Calculations on tetragonal Sc2GaAlN4 [I-4, tetragonal] (+2.4% biaxial strain in the (001) plane) with HSE06 yield a calculated Eg of 3.99 eV.

Calculations on tetragonal BaZnAsH [P4/nmm, tetragonal] with HSE06 yield a calculated Eg of 0.95 eV.

With rSCAN, we obtain for trigonal SnSiGe2 [P3m1, trigonal] a calculated Eg of 0.00 eV.

Calculations on rhombohedral V2W2O11 [R-3m, rhombohedral] with HSE06+D3 yield a calculated Eg of 1.79 eV.

With r2SCAN, we obtain for tetragonal Si5CGe4 [I-4m2, tetragonal] (at 3 GPa) a calculated Eg of 0.00 eV.

With r²SCAN+D3(BJ), we obtain for rhombohedral Bi3AsSe6 [R3m, rhombohedral] (-1% biaxial strain in the (0001) plane) a calculated Eg of 0.43 eV.

Calculations on trigonal TiSnTe4 [P3m1, trigonal] (on the lattice of ZrSnTe4) with r²SCAN+D3(BJ) yield a calculated Eg of 0.00 eV.

Calculations on Hg2SeTe [I-42d] (on the lattice of Cd2SeTe) with TASK yield a calculated Eg of 0.00 eV.

With GW (G0W0@HSE06), we obtain for orthorhombic NaCaClBr2 [Cmcm, orthorhombic] a calculated Eg of 7.03 eV.

Calculations on rhombohedral LaIrH6 [R-3m, rhombohedral] (+2.4% biaxial strain in the (11-20) plane) with HSE06 yield a calculated Eg of 3.31 eV.

Calculations on Na2NbO3F [I4mm] with LDA yield a calculated Eg of 1.77 eV.

Calculations on trigonal Lu2O2Te [P-3m1, trigonal] (-0.5% biaxial strain in the (10-10) plane) with DD-RSH-CAM+SOC yield a calculated Eg of 1.05 eV.

With DSH, we obtain for orthorhombic BaCa3O4 [Cmmm, orthorhombic] a calculated Eg of 5.83 eV.

With HISS+SOC, we obtain for monoclinic AlNbO4 [P2/c, monoclinic] a calculated Eg of 5.55 eV.

Calculations on Na4SSe [R-3m] with HLE17 yield a calculated Eg of 3.35 eV.

Calculations on tetragonal KNa4CuO2Se [P4/mmm, tetragonal] (-3% uniaxial strain along [001]) with HSEsol yield a calculated Eg of 2.84 eV.